Simulation summary

Q: What does r2SCAN+rVV10 give for the reaction HfCl4 → HfCl3* + Cl* at a full inhibitor layer of CF3COOH (bound by CF3COOH → C2O2F3* + ½ H2; 6.1 per nm²), less one molecule per cell, on bare Cu(111) (1.48 nm² cell) (remark: the inhibitors move aside, over an unknown barrier)?
A: The Bader charge of the reacting Cu atom at the transition state is -0.14 e, the Bader charge of the reacting Hf atom at the transition state is 2.46 e and the Bader charge of the reacting Cl atom at the transition state is -0.53 e.

Task: estimate the r2SCAN+rVV10 result for the reaction HfCp2Me2 → Hf(C5H5)2Me* + Me* (with one of the surface's OH pulled off it and onto the Hf in the product's settled form, so that the unit has no bond to the surface; HfCp2Me2 = bis(cyclopentadienyl)dimethylhafnium) on OH-covered Cu₂O(100) (5.6 bridging OH per nm²), a model for native Cu oxide (1.43 nm² periodic slab model).
Answer: Bader charge of the reacting Cu atom at the transition state 0.64 e, Bader charge of the reacting O atom at the transition state -1.23 e, Bader charge of the reacting Hf atom at the transition state 2.23 e and Bader charge of the reacting C atom at the transition state -0.50 e